Calculated properties

* Mg2CdZn5O8 (P3m1, #156), neutral antisite Zn on the Mg sublattice (Zn_Mg) (site 1 of 2), 48-site supercell, all Δμ = 0 relative to the elemental phases: MS-PBEl (remark: doubtful: it includes the strain energy of another functional's geometry) energy of formation 2.55 eV